GGA-PBEsol gives Ti solute at the Σ13(320)[001] symmetric tilt grain boundary of fcc Cu (solute concentration per unit boundary area: 1.45 nm⁻²) (remark: the same calculation in r2SCAN missed its lab check) a segregation energy from its most stable site in bulk Cu (negative if bound) (most stable site) of -0.57 eV.